Simulation summary

1. B2GaNP2 (No. 156): HSE06 calculated min. direct gap 1.987 eV
2. GaInTe3 (No. 11): HSE06+D3(BJ) (remark: without LO-TO splitting) ω_max(Γ) 235 cm^-1
3. C2Mo2Nb (No. 166): HISS calculated E_gap 0.00 eV
4. AsF6NiRb (No. 143): PBEsol ΔH_f -2.08 eV atom⁻¹
5. Ag2SrZr (No. 123): HSE06 ΔH_f 0.01 eV atom⁻¹
6. CdCsP (No. 129): PBEsol elastic stiffness coefficient c13 12.85 GPa, elastic stiffness coefficient c33 24.61 GPa, elastic stiffness coefficient c44 12.74 GPa, polycrystalline Poisson's ratio ν (Hill average) 0.213, polycrystalline P-wave velocity 2.895 km/s, speed of sound (shear waves, polycrystal) 1.748 km/s
7. hexagonal InSc3: OFR2 ΔH_f -0.32 eV atom⁻¹
8. La3NOS2 (No. 12), shear strain of +2.25% between the [100] and [010] directions: r2SCAN (remark: without LO-TO splitting) ω_max(Γ) 533 cm^-1
9. AlCo3Ni2 (No. 156): PBEsol+DMFT calculated E_gap 0.00 eV
10. ordered In0.75Al0.25P0.75Sb0.25 (No. 8): HSE06 cell volume per atom 26.3 Å^3/atom
11. L12 Fe3Pt, under biaxial strain of +2.4% in the (110) plane: PBEsol average DOS within approximately ±0.2 eV of the Fermi level 1.141 states/eV per atom, mean Fermi speed 3.027 10⁵ m/s, DOS spin polarization near E_F -49.63 %, largest on-site spin moment 2.712 μB, strain energy 12.44 meV atom⁻¹, direction-averaged in-plane stress σ_ip (positive for tension) 6.329 GPa [observed: unstrained Fe3Pt (ordered fcc, Pm-3m): ordered moment = 2.7 μB (for Fe)]
12. LiLaSn2O6 (R3): r2SCAN cell volume per atom 12.5 Å^3/atom
13. CaMgSSe (No. 38), -1.2% axial strain in the [010] direction: MACE-MPA-0 (machine-learned potential) (remark: without LO-TO splitting) ω_max(Γ) 320 cm^-1
14. In3AlN3P (Cm): PBEsol ΔH_f -0.23 eV atom⁻¹
15. Ta4Ti3 (No. 191): LDA (remark: doubtful: it relaxed to a cell whose proportions differ from the given one's by over 8%) cell volume per atom 16.4 Å^3/atom
16. Ag3Pd5 (No. 65): HISS cell volume per atom 15.9 Å^3/atom
17. Hf2RhZn (P4/mmm): r2SCAN ΔH_f -0.55 eV atom⁻¹
18. ordered KSnP0.5Sb0.5 (No. 156): r2SCAN cell volume per atom 33.2 Å^3/atom
19. I4PbRb2 (No. 12): r2SCAN directionally averaged hole effective mass (harmonic mean) 1.345 m₀
20. P2PbSi (No. 122): r2SCAN minimum optical phonon frequency ω_min at the Γ point (imaginary modes negative) 48.54 cm^-1
21. Mg2Cu2AsP (Imma): r2SCAN mean P–neighbor distance (9 nearest neighbors) 2.620 Å
22. Cu4Ge2SeSTe4 (Cm): HSE06 average DOS within approximately ±0.4 eV of the Fermi level 0.162 states/eV per atom, Cu2GeSeTe2–Cu2GeSTe2 mixing energy (Imm2 endmembers as reference) 1.345 meV atom⁻¹
23. Ba4Cl4ISb (No. 8): r2SCAN minimum first-shell distance around Ba 3.055 Å, longest Ba bond length in the first coordination shell 3.795 Å
24. Ta4Nb2C3 (P3m1): PET-OMAD-S (machine-learned potential) bulk elastic modulus 217 GPa